First-principles data

r²SCAN+rVV10 run on freestanding (0001)-oriented film of wurtzite ZnO (P63mc, 10 cation layers thick), 2×2 slab model with a 36 Å² cross section, F⁻/H⁺ added to the positive/negative side, 2 per side (remark: not checked against measurements) finished: ⟨d_M–F⟩ for μ_3-F at the positive polar surface = 2.15 Å, avg. Bader charge of F (CN = 3, +P surface) = -0.77 e, ⟨d_M–O⟩ for μ_4-O at the positive polar surface = 1.98 Å, avg. Bader charge of O (CN = 4, +P surface) = -1.25 e